When interstitial H in amorphous InGaZnO4 (cooled at 270 K/ps) (168-atom sample no. 7) is calculated with HISS + transition-state theory with r²SCAN prefactors (remark: a learned potential made the glass; the activation energy is too high, to judge by measurements), the log10 of the defect diffusivity in cm²/s, charge +1, 100 °C is -19.5, the log10 of the defect diffusivity in cm²/s, charge +1, 200 °C is -15.5, the log10 of the defect diffusivity in cm²/s, charge +1, 300 °C is -13.0 and the log10 of the defect diffusivity in cm²/s, charge +1, 400 °C is -11.1.